Formula	Symmetry	experiment	Functional	Hole effective mass m_h* harmonically averaged over directions [m_0]	Modulus of rigidity (Hill average) [GPa]	VRH-averaged elastic modulus E [GPa]	Poisson's ratio ν_H in the Hill approximation	Speed of sound (longitudinal, polycrystalline) [km/s]
seifertite (SiO₂)	Pbcn, no. 60	SiO2 (amorphous): Young's modulus 73 GPa (bulk), longitudinal speed of sound 5968 m/s (293 K, fused silica); SiO2 (amorphous, fused quartz): shear modulus 31 GPa (293 K); SiO2 (amorphous, vitreous): Poisson's ratio 0.17 (298 K)	PBEsol	1.030	220.5	534.5	0.212	11.83